Calculated properties

According to r2SCAN molecular dynamics, one impact of a neutral 15 eV Ar atom on chlorinated m-HfO2(-111) with 2.3 singly coordinated and 6.9 bridging Cl per nm² (θi = 0°, aim point 0.1 Å off the centre of the largest gap between the top atoms, impact parameters 0.14 Å to O (0.6 Å below the top) and 1.89 Å to Hf (0.1 Å below the top), T = 0 K) (remark: not checked against measurements; one trajectory, not a mean) has a number of target bonds broken and not re-formed of 0.00.